DFT results

| crystal | case | method | remark | Fermi-referenced Cu 2p3/2 XPS binding energy calibrated to a single measured peak [eV] | Cu 2p3/2 core-level shift with respect to the substrate line [eV] | Cu 2p3/2 initial-state shift vs. the substrate line [eV] | final-state component of the Cu 2p3/2 CLS (referenced to the substrate line) [eV] |
|---|---|---|---|---|---|---|---|
| bare Cu(111) slab | surface Cu atom (bonded to 9 Cu, and to O of the adsorbate; level with the adsorbate-free surface's top heavy atom; one of 2 alike) beside intact adsorbed W(CO)6, surface concentration Γ = 1.14 nm⁻² | r2SCAN ΔSCF on r2SCAN+rVV10 geometries | its lab check passed, but had no case like this; at best metastable, as a reacted form is lower | 932.63 | -0.18 | -0.27 | 0.09 |